Relaxed structures from a DFT study of Mo on Al's site at the antiphase boundary on (110) in IrAl (Pm-3m)

They can include metastable forms and reference structures, such as a clean host or a free molecule. Learned potentials proposed many of the starting structures, and made any amorphous part.

A guest at one site (Al65Ir66Mo), relaxed in r2SCAN:
132
Lattice="0 8.4674 0 -8.9811 0 0 -1.4968 0.7234 23.4705" pbc="T T T"
Ir -8.978 1.728 0.927
Ir -5.985 1.727 0.925
Ir -2.99 1.727 0.925
Al -7.481 3.844 0.935
Al -4.488 3.844 0.934
Al -1.494 3.844 0.934
Ir -8.978 5.961 0.927
Ir -5.985 5.961 0.926
Ir -2.991 5.961 0.926
Al -7.481 8.077 0.934
Al -4.488 8.077 0.933
Al -1.494 8.077 0.934
Ir -8.978 3.836 3.035
Ir -5.985 3.834 3.031
Ir -2.991 3.834 3.032
Ir -8.979 8.066 3.034
Ir -5.985 8.068 3.03
Ir -2.991 8.067 3.03
Al -7.482 1.717 3.053
Al -4.488 1.717 3.05
Al -1.494 1.717 3.053
Al -7.481 5.95 3.055
Al -4.488 5.949 3.052
Al -1.495 5.95 3.055
Ir -8.979 1.704 5.138
Ir -5.984 1.704 5.135
Ir -2.993 1.704 5.135
Ir -8.979 5.937 5.148
Ir -5.985 5.937 5.137
Ir -2.991 5.937 5.137
Al -7.482 3.819 5.175
Al -4.488 3.821 5.172
Al -1.495 3.819 5.174
Al -7.48 8.054 5.171
Al -4.488 8.053 5.164
Al -1.496 8.054 5.17
Ir -8.979 3.78 7.246
Ir -5.986 3.802 7.236
Ir -2.992 3.802 7.236
Ir -5.981 8.032 7.229
Ir -2.995 8.032 7.229
Ir -8.979 8.052 7.238
Al -7.467 1.689 7.306
Al -4.488 1.69 7.302
Al -1.51 1.689 7.303
Al -7.483 5.917 7.308
Al -4.488 5.918 7.31
Al -1.494 5.916 7.306
Ir -3.002 1.578 9.35
Ir -8.979 5.813 9.347
Ir -8.982 1.588 9.375
Ir -5.972 1.578 9.351
Al -7.467 3.743 9.438
Al -4.488 3.732 9.438
Al -1.509 3.744 9.438
Ir -5.987 5.813 9.358
Ir -2.991 5.813 9.357
Al -7.442 7.946 9.391
Al -1.535 7.945 9.392
Al -4.487 7.96 9.443
Mo -8.976 0.409 11.601
Al -5.956 0.464 11.646
Al -3.015 0.464 11.646
Al -8.975 4.685 11.645
Al -5.964 4.686 11.647
Al -3.007 4.687 11.647
Ir -7.479 2.596 11.748
Ir -4.487 2.622 11.749
Ir -1.489 2.597 11.746
Ir -7.465 6.841 11.763
Ir -4.484 6.846 11.757
Ir -1.502 6.841 11.765
Al -8.975 2.514 13.807
Al -5.975 2.507 13.799
Al -2.997 2.506 13.798
Ir -7.47 4.627 13.849
Ir -1.501 4.625 13.849
Al -8.975 6.72 13.822
Al -5.969 6.735 13.809
Al -3.001 6.734 13.809
Ir -4.485 4.621 13.873
Ir -7.481 8.857 13.86
Ir -4.486 8.861 13.874
Ir -1.49 8.858 13.86
Al -8.976 4.605 15.923
Al -5.985 4.605 15.931
Al -2.986 4.605 15.931
Al -8.976 8.838 15.935
Al -5.977 8.838 15.943
Al -2.994 8.838 15.942
Ir -7.478 2.488 15.96
Ir -4.485 2.489 15.97
Ir -1.494 2.488 15.96
Ir -7.476 6.722 15.968
Ir -4.485 6.719 15.973
Ir -1.495 6.722 15.967
Al -8.977 2.477 18.05
Al -5.984 2.478 18.054
Al -2.988 2.478 18.054
Ir -7.481 4.592 18.068
Ir -4.486 4.592 18.072
Ir -1.492 4.592 18.068
Al -8.977 6.709 18.053
Al -5.983 6.709 18.057
Al -2.989 6.709 18.057
Ir -7.48 8.827 18.072
Ir -4.486 8.827 18.075
Ir -1.492 8.828 18.072
Ir -7.481 2.468 20.177
Ir -4.487 2.467 20.178
Ir -1.492 2.468 20.178
Al -8.977 4.584 20.17
Al -5.983 4.584 20.171
Al -2.99 4.584 20.171
Ir -7.481 6.701 20.178
Ir -4.487 6.7 20.179
Ir -1.492 6.701 20.178
Al -8.977 8.818 20.173
Al -5.984 8.818 20.173
Al -2.989 8.818 20.173
Al -8.977 2.459 22.288
Al -5.984 2.459 22.288
Al -2.99 2.459 22.288
Ir -7.481 4.576 22.287
Ir -4.487 4.576 22.287
Ir -1.493 4.576 22.287
Al -8.978 6.692 22.289
Al -5.984 6.692 22.289
Al -2.99 6.692 22.289
Ir -7.481 8.81 22.287
Ir -4.487 8.809 22.287
Ir -1.493 8.81 22.287

A guest at one site (Al65Ir66Mo, net moment 0.8 μB), relaxed in r2SCAN:
132
Lattice="0 8.4674 0 -8.9811 0 0 -1.4968 0.7234 23.4705" pbc="T T T"
Ir -8.978 1.729 0.929
Ir -5.984 1.729 0.928
Ir -2.99 1.728 0.928
Al -7.481 3.845 0.937
Al -4.487 3.845 0.936
Al -1.494 3.845 0.937
Ir -8.978 5.963 0.929
Ir -5.984 5.962 0.928
Ir -2.991 5.962 0.927
Al -7.481 8.079 0.938
Al -4.487 8.079 0.937
Al -1.494 8.079 0.937
Ir -8.978 3.84 3.034
Ir -5.985 3.839 3.031
Ir -2.991 3.839 3.032
Ir -8.978 8.074 3.034
Ir -5.985 8.074 3.033
Ir -2.991 8.073 3.033
Al -7.481 1.722 3.056
Al -4.488 1.722 3.055
Al -1.494 1.722 3.056
Al -7.482 5.956 3.056
Al -4.487 5.956 3.055
Al -1.494 5.956 3.056
Ir -8.978 1.713 5.139
Ir -5.985 1.713 5.136
Ir -2.991 1.713 5.137
Ir -8.978 5.948 5.141
Ir -5.986 5.947 5.135
Ir -2.99 5.947 5.136
Al -7.482 3.829 5.174
Al -4.488 3.83 5.17
Al -1.494 3.829 5.174
Al -7.482 8.063 5.176
Al -4.488 8.063 5.174
Al -1.494 8.063 5.176
Ir -8.979 3.81 7.238
Ir -5.984 3.812 7.23
Ir -2.992 3.812 7.231
Ir -8.978 8.046 7.243
Ir -5.985 8.047 7.233
Ir -2.991 8.047 7.234
Al -7.481 1.698 7.31
Al -4.488 1.701 7.306
Al -1.495 1.697 7.311
Al -7.482 5.933 7.312
Al -4.487 5.934 7.301
Al -1.494 5.933 7.311
Ir -5.977 5.827 9.348
Ir -2.996 5.827 9.349
Ir -8.98 1.593 9.362
Ir -5.991 1.593 9.352
Ir -2.987 1.593 9.353
Al -4.488 3.738 9.433
Al -7.47 3.752 9.42
Al -1.505 3.751 9.419
Ir -8.979 5.82 9.363
Al -7.475 7.973 9.44
Al -4.488 7.979 9.426
Al -1.5 7.974 9.44
Al -8.976 0.427 11.625
Al -5.969 0.443 11.628
Al -3.002 0.443 11.629
Al -8.975 4.701 11.638
Al -5.964 4.705 11.629
Al -3.007 4.704 11.631
Ir -7.416 2.614 11.713
Ir -1.548 2.613 11.711
Ir -4.488 6.849 11.736
Ir -4.486 2.614 11.753
Ir -7.469 6.844 11.752
Ir -1.5 6.843 11.75
Mo -8.977 2.491 13.7
Al -5.953 2.487 13.809
Al -3.018 2.487 13.808
Al -8.976 6.72 13.787
Al -5.963 6.724 13.791
Al -3.01 6.724 13.789
Ir -7.454 4.62 13.855
Ir -4.486 4.621 13.87
Ir -1.518 4.62 13.855
Ir -7.465 8.834 13.862
Ir -4.486 8.837 13.87
Ir -1.507 8.833 13.862
Al -8.977 4.586 15.928
Al -5.98 4.596 15.942
Al -2.993 4.596 15.942
Al -8.977 8.825 15.937
Al -5.979 8.819 15.942
Al -2.993 8.819 15.942
Ir -7.461 2.472 15.973
Ir -4.486 2.475 15.981
Ir -1.512 2.472 15.973
Ir -7.478 6.707 15.961
Ir -4.486 6.708 15.975
Ir -1.495 6.707 15.961
Al -8.977 2.466 18.056
Al -5.982 2.466 18.069
Al -2.991 2.466 18.068
Ir -7.481 4.585 18.076
Ir -4.486 4.584 18.079
Ir -1.492 4.585 18.075
Al -8.977 6.699 18.051
Al -5.987 6.7 18.057
Al -2.986 6.7 18.057
Ir -7.48 8.814 18.077
Ir -4.486 8.814 18.08
Ir -1.492 8.814 18.077
Ir -7.481 2.46 20.183
Ir -4.487 2.46 20.184
Ir -1.492 2.46 20.183
Al -8.977 4.578 20.175
Al -5.985 4.579 20.176
Al -2.988 4.579 20.176
Ir -7.481 6.694 20.182
Ir -4.487 6.693 20.181
Ir -1.492 6.694 20.182
Al -8.978 8.811 20.176
Al -5.984 8.81 20.177
Al -2.989 8.81 20.177
Al -8.978 2.456 22.293
Al -5.984 2.456 22.293
Al -2.99 2.456 22.293
Ir -7.481 4.573 22.29
Ir -4.487 4.573 22.29
Ir -1.493 4.574 22.291
Al -8.978 6.69 22.291
Al -5.984 6.69 22.291
Al -2.991 6.69 22.291
Ir -7.481 8.807 22.291
Ir -4.487 8.807 22.29
Ir -1.493 8.807 22.291

A guest at one site (Al65Ir66Mo, net moment 2.1 μB), relaxed in r2SCAN:
132
Lattice="0 8.4674 0 -8.9811 0 0 -1.4968 0.7234 23.4705" pbc="T T T"
Ir -8.978 1.73 0.933
Ir -5.985 1.73 0.932
Ir -2.991 1.729 0.932
Al -7.481 3.846 0.941
Al -4.488 3.846 0.941
Al -1.494 3.846 0.941
Ir -8.978 5.963 0.933
Ir -5.985 5.963 0.933
Ir -2.991 5.963 0.932
Al -7.481 8.08 0.943
Al -4.488 8.08 0.943
Al -1.493 8.08 0.943
Ir -8.979 3.843 3.037
Ir -5.985 3.843 3.036
Ir -2.991 3.842 3.036
Ir -8.979 8.077 3.037
Ir -5.985 8.076 3.036
Ir -2.991 8.076 3.037
Al -7.482 1.725 3.059
Al -4.488 1.725 3.059
Al -1.494 1.725 3.059
Al -7.482 5.958 3.06
Al -4.488 5.958 3.06
Al -1.494 5.958 3.059
Ir -8.979 1.718 5.14
Ir -5.986 1.717 5.139
Ir -2.991 1.717 5.139
Ir -8.979 5.951 5.141
Ir -5.985 5.951 5.14
Ir -2.991 5.951 5.14
Al -7.482 3.834 5.179
Al -4.488 3.833 5.179
Al -1.494 3.834 5.179
Al -7.482 8.067 5.178
Al -4.488 8.067 5.178
Al -1.494 8.067 5.178
Ir -8.979 3.818 7.24
Ir -5.986 3.817 7.237
Ir -2.991 3.817 7.237
Ir -8.979 8.05 7.237
Ir -5.986 8.049 7.235
Ir -2.991 8.05 7.235
Al -7.482 1.705 7.309
Al -4.488 1.705 7.306
Al -1.494 1.705 7.31
Al -7.483 5.938 7.313
Al -4.488 5.937 7.31
Al -1.493 5.938 7.314
Ir -5.983 1.592 9.348
Ir -2.993 1.592 9.35
Ir -8.979 1.59 9.353
Al -7.482 3.743 9.444
Al -4.488 3.746 9.437
Al -1.493 3.743 9.444
Ir -8.979 5.823 9.365
Ir -5.986 5.821 9.355
Ir -2.99 5.822 9.356
Al -7.48 7.979 9.435
Al -4.488 7.974 9.429
Al -1.495 7.979 9.435
Al -8.976 0.452 11.629
Al -5.969 0.455 11.619
Al -3.003 0.455 11.62
Al -8.976 4.686 11.649
Al -5.989 4.687 11.64
Al -2.982 4.687 11.641
Ir -7.48 2.61 11.731
Ir -4.486 2.612 11.724
Ir -1.491 2.609 11.73
Ir -7.474 6.849 11.726
Ir -4.486 6.841 11.726
Ir -1.495 6.848 11.726
Al -8.976 2.493 13.776
Al -5.974 2.495 13.769
Al -2.997 2.494 13.768
Ir -4.485 4.611 13.846
Al -8.976 6.719 13.773
Al -5.974 6.715 13.772
Al -2.997 6.715 13.771
Ir -7.448 8.842 13.82
Ir -1.521 8.841 13.819
Ir -7.473 4.613 13.855
Ir -1.497 4.612 13.854
Ir -4.485 8.842 13.852
Al -8.976 4.588 15.923
Al -5.957 4.591 15.922
Al -3.014 4.591 15.922
Mo -8.976 8.827 15.915
Al -5.982 8.823 15.925
Al -2.989 8.823 15.925
Ir -7.448 2.504 15.954
Ir -4.486 2.473 15.962
Ir -1.525 2.504 15.954
Ir -7.453 6.675 15.958
Ir -4.485 6.706 15.962
Ir -1.518 6.674 15.957
Al -8.977 2.456 18.044
Al -8.977 6.7 18.048
Al -5.978 2.467 18.06
Al -2.994 2.467 18.06
Ir -7.479 4.578 18.077
Ir -4.486 4.579 18.081
Ir -1.493 4.578 18.077
Al -5.978 6.69 18.06
Al -2.994 6.69 18.06
Ir -7.45 8.809 18.108
Ir -4.485 8.812 18.08
Ir -1.521 8.809 18.108
Ir -7.481 2.46 20.188
Ir -4.486 2.461 20.188
Ir -1.492 2.46 20.188
Al -8.977 4.574 20.173
Al -5.988 4.575 20.178
Al -2.985 4.575 20.178
Ir -7.48 6.688 20.19
Ir -4.487 6.688 20.189
Ir -1.493 6.688 20.19
Al -8.977 8.808 20.185
Al -5.973 8.808 20.195
Al -2.999 8.808 20.194
Al -8.978 2.456 22.294
Al -5.986 2.457 22.295
Al -2.988 2.457 22.296
Ir -7.482 4.572 22.296
Ir -4.487 4.572 22.294
Ir -1.493 4.572 22.296
Al -8.978 6.688 22.295
Al -5.985 6.687 22.296
Al -2.989 6.687 22.296
Ir -7.481 8.806 22.298
Ir -4.487 8.806 22.299
Ir -1.493 8.806 22.298

A guest at one site (Al65Ir66Mo, net moment 2.4 μB), relaxed in r2SCAN:
132
Lattice="0 8.4674 0 -8.9811 0 0 -1.4968 0.7234 23.4705" pbc="T T T"
Ir -8.978 1.732 0.941
Ir -5.984 1.732 0.94
Ir -2.99 1.733 0.94
Al -7.481 3.845 0.941
Al -4.492 3.846 0.947
Al -1.489 3.846 0.947
Ir -8.978 5.96 0.942
Ir -5.984 5.96 0.942
Ir -2.991 5.96 0.941
Al -7.481 8.079 0.955
Al -4.477 8.08 0.963
Al -1.504 8.079 0.962
Ir -8.978 3.842 3.044
Ir -5.986 3.842 3.044
Ir -2.992 3.842 3.043
Ir -8.979 8.076 3.047
Ir -5.985 8.076 3.047
Ir -2.991 8.076 3.049
Al -7.482 1.725 3.065
Al -4.49 1.726 3.067
Al -1.493 1.726 3.067
Al -7.482 5.957 3.066
Al -4.49 5.956 3.067
Al -1.493 5.956 3.067
Ir -8.979 1.717 5.148
Ir -5.986 1.717 5.148
Ir -2.992 1.716 5.148
Ir -8.979 5.95 5.149
Ir -5.986 5.95 5.148
Ir -2.992 5.951 5.148
Al -7.482 3.832 5.186
Al -4.489 3.832 5.186
Al -1.495 3.832 5.186
Al -7.482 8.066 5.188
Al -4.489 8.066 5.189
Al -1.494 8.066 5.189
Ir -8.979 3.815 7.245
Ir -5.986 3.815 7.245
Ir -2.992 3.815 7.244
Ir -8.979 8.049 7.246
Ir -5.985 8.049 7.246
Ir -2.992 8.049 7.246
Al -7.482 1.704 7.318
Al -4.488 1.704 7.318
Al -1.495 1.704 7.318
Al -7.482 5.937 7.319
Al -4.488 5.937 7.319
Al -1.495 5.937 7.318
Ir -8.979 1.587 9.363
Ir -5.985 1.587 9.361
Ir -2.99 1.587 9.362
Al -7.482 3.743 9.446
Al -4.488 3.742 9.447
Al -1.495 3.743 9.447
Ir -8.979 5.82 9.362
Ir -5.984 5.82 9.362
Ir -2.991 5.82 9.363
Al -7.481 7.975 9.446
Al -4.488 7.976 9.445
Al -1.495 7.976 9.447
Al -8.977 0.45 11.645
Al -2.988 0.45 11.644
Al -5.983 0.45 11.643
Al -8.977 4.685 11.648
Al -5.981 4.684 11.648
Al -2.99 4.684 11.648
Ir -7.48 2.607 11.732
Ir -4.487 2.606 11.732
Ir -1.492 2.607 11.732
Ir -7.48 6.84 11.733
Ir -4.487 6.84 11.731
Ir -1.491 6.839 11.732
Al -8.977 2.49 13.777
Al -5.984 2.491 13.775
Al -2.987 2.491 13.775
Al -8.976 6.721 13.777
Al -5.984 6.72 13.775
Al -2.987 6.72 13.775
Ir -7.479 8.845 13.846
Ir -4.486 8.844 13.842
Ir -1.492 8.845 13.846
Ir -7.479 4.61 13.85
Ir -4.485 4.61 13.851
Ir -1.49 4.61 13.85
Ir -7.479 2.477 15.946
Ir -4.485 2.478 15.945
Ir -1.492 2.477 15.946
Al -8.976 4.593 15.915
Al -5.986 4.593 15.91
Al -2.984 4.593 15.91
Ir -7.478 6.707 15.946
Ir -4.485 6.705 15.946
Ir -1.492 6.707 15.946
Al -8.976 8.827 15.901
Al -5.971 8.827 15.894
Al -3 8.827 15.893
Al -8.976 2.464 18.041
Al -5.975 2.471 18.03
Al -2.996 2.471 18.03
Al -8.976 6.702 18.042
Al -5.975 6.694 18.031
Al -2.996 6.694 18.031
Ir -7.449 8.816 18.021
Ir -1.523 8.816 18.021
Ir -7.477 4.582 18.056
Ir -4.486 4.582 18.053
Ir -1.494 4.582 18.056
Ir -4.486 8.815 18.058
Ir -7.447 2.495 20.172
Ir -4.487 2.46 20.175
Ir -1.526 2.495 20.171
Al -8.977 4.576 20.167
Al -5.959 4.577 20.167
Al -3.014 4.577 20.167
Ir -7.448 6.657 20.176
Ir -4.486 6.692 20.175
Ir -1.524 6.657 20.175
Mo -8.977 8.811 20.164
Al -5.987 8.81 20.168
Al -2.985 8.81 20.168
Al -8.978 2.449 22.286
Al -5.978 2.46 22.3
Al -2.996 2.46 22.3
Ir -7.479 4.572 22.299
Ir -4.487 4.572 22.3
Ir -1.495 4.572 22.298
Al -8.978 6.693 22.288
Al -5.978 6.683 22.301
Al -2.996 6.683 22.301
Ir -7.449 8.804 22.332
Ir -4.487 8.806 22.297
Ir -1.524 8.804 22.331

A guest at one site (Al65Ir66Mo, net moment 2.4 μB), relaxed in r2SCAN:
132
Lattice="0 8.4674 0 -8.9811 0 0 -1.4968 0.7234 23.4705" pbc="T T T"
Ir -2.99 1.73 0.937
Al -7.481 3.842 0.936
Al -4.481 3.852 0.949
Al -1.5 3.852 0.949
Ir -8.98 5.963 0.939
Ir -5.983 5.963 0.939
Ir -2.991 5.964 0.941
Al -7.481 8.083 0.938
Ir -9.008 1.729 0.972
Ir -5.954 1.729 0.973
Al -4.481 8.074 0.95
Al -1.5 8.074 0.95
Ir -8.979 3.844 3.048
Ir -5.984 3.844 3.048
Ir -2.991 3.845 3.048
Ir -8.979 8.073 3.049
Ir -5.985 8.073 3.049
Ir -2.991 8.073 3.049
Al -7.482 1.724 3.078
Al -4.477 1.724 3.085
Al -1.505 1.724 3.084
Al -7.482 5.958 3.064
Al -4.492 5.958 3.069
Al -1.49 5.958 3.069
Ir -8.979 1.716 5.155
Ir -5.985 1.716 5.155
Ir -2.991 1.716 5.157
Al -7.482 3.833 5.188
Al -4.49 3.834 5.19
Al -1.493 3.834 5.19
Ir -8.978 5.95 5.151
Ir -5.987 5.95 5.152
Ir -2.992 5.95 5.15
Al -7.482 8.065 5.189
Al -4.49 8.064 5.19
Al -1.493 8.064 5.19
Ir -8.979 3.815 7.249
Ir -5.986 3.815 7.249
Ir -2.992 3.815 7.249
Ir -8.979 8.048 7.249
Ir -5.986 8.048 7.249
Ir -2.992 8.049 7.249
Al -7.482 1.703 7.325
Al -4.489 1.703 7.325
Al -1.494 1.703 7.326
Al -7.482 5.936 7.322
Al -4.488 5.937 7.322
Al -1.495 5.936 7.321
Ir -8.978 1.585 9.368
Ir -5.985 1.585 9.367
Ir -2.992 1.585 9.368
Al -7.481 3.742 9.449
Al -4.488 3.743 9.45
Ir -8.979 5.819 9.365
Ir -5.985 5.82 9.366
Ir -2.989 5.82 9.366
Al -1.495 3.742 9.45
Al -7.481 7.975 9.451
Al -4.488 7.975 9.451
Al -1.495 7.975 9.451
Al -8.977 0.448 11.652
Al -5.982 0.449 11.651
Al -2.989 0.448 11.652
Ir -7.48 2.605 11.734
Ir -4.485 2.605 11.734
Ir -1.492 2.605 11.735
Al -8.977 4.683 11.651
Al -5.982 4.683 11.651
Al -2.989 4.683 11.651
Ir -7.479 6.839 11.736
Ir -4.488 6.838 11.736
Ir -1.492 6.838 11.735
Al -8.976 2.488 13.777
Al -5.983 2.488 13.776
Al -2.988 2.488 13.777
Al -8.976 6.722 13.78
Al -5.982 6.722 13.781
Al -2.989 6.721 13.78
Ir -7.479 4.61 13.852
Ir -4.485 4.609 13.853
Ir -1.491 4.61 13.852
Ir -7.479 8.843 13.853
Ir -4.485 8.843 13.853
Ir -1.491 8.843 13.853
Ir -7.479 2.475 15.946
Ir -4.486 2.474 15.944
Ir -1.492 2.475 15.946
Al -8.976 4.593 15.913
Al -5.984 4.594 15.911
Al -2.987 4.594 15.911
Ir -1.49 6.708 15.95
Al -8.976 8.825 15.913
Al -5.984 8.824 15.912
Al -2.987 8.824 15.912
Ir -7.48 6.708 15.95
Ir -4.485 6.708 15.951
Al -8.976 2.467 18.024
Al -5.972 2.467 18.017
Al -3 2.466 18.016
Al -8.976 6.7 18.038
Al -5.987 6.7 18.033
Al -2.985 6.7 18.033
Ir -7.479 4.585 18.052
Ir -4.486 4.585 18.053
Ir -1.492 4.585 18.053
Ir -7.479 8.814 18.053
Ir -4.486 8.813 18.053
Ir -1.493 8.814 18.053
Ir -7.45 2.462 20.129
Ir -1.523 2.462 20.129
Ir -4.487 2.46 20.165
Al -8.977 4.575 20.164
Al -5.977 4.584 20.152
Al -2.996 4.584 20.152
Ir -7.478 6.695 20.163
Ir -4.486 6.694 20.161
Ir -1.494 6.695 20.162
Al -8.977 8.816 20.166
Al -5.977 8.806 20.153
Al -2.996 8.806 20.153
Mo -8.977 2.457 22.286
Al -5.989 2.457 22.286
Al -2.985 2.457 22.286
Ir -7.448 4.611 22.285
Ir -4.487 4.574 22.286
Ir -1.526 4.611 22.284
Al -8.977 6.691 22.286
Al -5.96 6.691 22.286
Al -3.014 6.691 22.287
Ir -7.448 8.771 22.288
Ir -4.487 8.807 22.286
Ir -1.525 8.771 22.287
